HSE06 gives Sn incorporated on the Pb sublattice (Sn_Pb) (site 2 of 2) in TiPbO₃ in C2/c, No. 15 (substituted fraction x = 1/8) a calculated max. energy gap near E_F of 3.511 eV and a calculated energy gap between occupied and unoccupied states of 3.511 eV.
HSE06 gives half-Heusler IrNbGe a calculated max. energy gap near E_F of 1.304 eV and a calculated energy gap between occupied and unoccupied states of 1.304 eV.
vdW-DF-cx predicts that B₄C in Cm, No. 8 has a calculated max. energy gap near E_F of 2.909 eV and a calculated energy gap between occupied and unoccupied states of 2.909 eV. Experimentally, B4C (R-3m) has a band gap of 2.09 eV (optical measurements).
HSEsol predicts that a neutral O monovacancy (V_O) (3-fold site) in TaYO₄ in Pmn2₁, No. 31 (supercell of 24 atoms) has a calculated max. energy gap near E_F of 3.994 eV and a calculated energy gap between occupied and unoccupied states of 0.532 eV. Experimentally, undoped TaYO4 (phase not stated) has an optical gap of 5.0 eV (luminescence excitation spectrum).